Calculated properties

We ran r²SCAN on a Rb2Pb4O7(001) slab (P-1, triclinic) (Pb-terminated, with Pb and O beneath) and found that its occupied surface-state level above the bulk VBM is 0.71 eV and its isotropic part of the surface stress tensor (positive for tension) is -0.2 N/m.
When a Ba2GaSbS5(100) slab (Pnma, orthorhombic) (S-terminated, with Sb beneath, from the bulk band edges) is calculated with r2SCAN+rVV10, the IP is 6.22 eV.
When a Sn_In center in 3R-silver indium oxide (in equilibrium with the phases into which the crystal would decompose) is calculated with r2SCAN with HSE06 band edges, the formation energy with the Fermi level at midgap is -0.05 eV.
When ordered Ba0.5Sr1.5Pd (C2/m, monoclinic) is calculated with r2SCAN+rVV10, the basal spacing of the crystal is 7.74 angstrom and the closest interlayer contact distance is 4.34 angstrom.
We ran r2SCAN with HSE06 band edges on a V_Ag center in AgMgAsO4 (I-4, tetragonal) (remark: further charges may be stable) and found that its number of unpaired electrons in the 0 charge state is 1 and its number of unpaired electrons in the -1 charge state is 0.00.
When yttrium chloride (C2/m, monoclinic) is calculated with r2SCAN+rVV10, the basal spacing of the crystal is 5.91 angstrom and the closest interlayer contact distance is 3.69 angstrom.
We ran r²SCAN on an YCr4Al8(101) slab (I4/mmm, tetragonal) (Al-terminated, with Al and Cr2Al2 beneath) and found that its E_vac − E_F is 4.38 eV.
We ran r²SCAN on Ca2Ir2B (Immm) and found that its mean atomic volume is 17.9 Å³ per atom.